| Crystal | Space group | Theory | Result | lab value |
|---|---|---|---|---|
| Nb5Cu | P4/mmm, #123 | PBEsol | density 8.83 g/cm³; energy above competing phases 53 meV/atom; states at Fermi level 1.00 per eV per atom | - |
| SrZr27Ti26C54 | P-1, #2 | r2SCAN | density 5.81 g/cm³; energy above competing phases 117 meV/atom; cohesive energy 7.23 eV/atom; states at Fermi level 0.14 per eV per atom | - |
| YAg6Zn6 | Immm, #71 | r2SCAN | density 8.70 g/cm³; energy above competing phases 4 meV/atom; cohesive energy 2.49 eV/atom; states at Fermi level 0.35 per eV per atom | - |
| Al | Fm-3m, #225 | r²SCAN+rVV10 | density 2.82 g/cm³; cohesive energy 3.74 eV/atom; states at Fermi level 0.371 per eV per atom | density = 2.7 g/cm³ (cubic, 293 K), cohesive energy = 326 kJ/mol (fcc, heat of atomization) |
| Mo3Se4 | R-3 | r²SCAN+rVV10 | density 6.70 g/cm³; energy above competing phases 55 meV/atom; cohesive energy 4.71 eV/atom; states at Fermi level 0.66 per eV per atom | density = 6.8 g/cm³ (X-ray density from lattice parameters) |
| alpha-GeTe | R3m | r2SCAN | density 5.95 g/cm³; energy above competing phases 35 meV/atom; cohesive energy 3.10 eV/atom | density = 6.19 g/cm³ (rhombohedral), cohesive energy = 589 kJ/mol (heats of formation) |
| Y24Cu7FeO48 | P-1, #2 | r²SCAN+U | density 5.48 g/cm³; energy above competing phases 40 meV/atom | - |
| CuHg2AlTe4 | Pmn2_1, #31 | r2SCAN | density 6.67 g/cm³; energy above competing phases 9 meV/atom; cohesive energy 2.49 eV/atom | - |
| Bi2FeO6 | P42/mnm | r²SCAN+rVV10 | density 8.14 g/cm³; energy above competing phases 82 meV/atom; cohesive energy 4.20 eV/atom; states at Fermi level 0.23 per eV per atom | - |
| BaCuScSe3 | Cmcm | r²SCAN+rVV10 | density 5.62 g/cm³; energy above competing phases -57 meV/atom; cohesive energy 4.85 eV/atom | - |
| FeCu3Al4 | P4/mmm, #123 | r2SCAN | density 5.84 g/cm³; energy above competing phases 27 meV/atom; cohesive energy 4.06 eV/atom; states at Fermi level 0.20 per eV per atom | - |
| Ca2V3O8 | C2/m, #12 | r²SCAN+rVV10 | density 3.89 g/cm³; energy above competing phases 32 meV/atom; cohesive energy 6.19 eV/atom | - |
| Cu10Hg3Zn2Sn5S20 | C2, #5 | r2SCAN | density 5.22 g/cm³; energy above competing phases 8 meV/atom; cohesive energy 3.43 eV/atom | - |
| MgV2O5 | Cmcm | r²SCAN+U | density 3.39 g/cm³ | - |
| Gd2Sb | I4/mmm, #139 | r²SCAN+rVV10 | density 8.39 g/cm³; energy above competing phases -20 meV/atom; cohesive energy 4.81 eV/atom; states at Fermi level 0.47 per eV per atom | - |
| PbRu3O8 | Immm, #71 | r2SCAN | density 7.73 g/cm³; energy above competing phases 78 meV/atom; cohesive energy 4.80 eV/atom | - |